Computed values

Crystal, Symmetry, Theory, Closest Ca–Br contact distance [Å], Closest Pu–Br contact distance [Å], Closest Rb–Br contact distance [Å]
RbCaPuBr6, P-31c, r2SCAN+rVV10, 2.88, 2.88, 3.37